Simulation summary

Q: What does optB86b-vdW give for La3Y2LuSe3S3 [Cm] (remark: doubtful: it includes the strain energy of another functional's geometry)?
A: The enthalpy of mixing ΔH$_{mix}$ from the R3m end members LaYSeS and LaLuSeS is 1.105 meV atom⁻¹.